Simulation summary

- K6 Nb1 Se16 Ta1 [C2, monoclinic]: MACE-MPA-0 (machine-learned potential) wavenumber of the lowest-lying optical phonon at the Brillouin zone centre (negative if imaginary) 14.27 1/cm
- Cu2 Ga1 In1 O4 [P-3m1, trigonal], -2.4% biaxial strain parallel to (0001): MACE-MPA-0 (machine-learned potential) wavenumber of the lowest-lying optical phonon at the Brillouin zone centre (negative if imaginary) 41.86 1/cm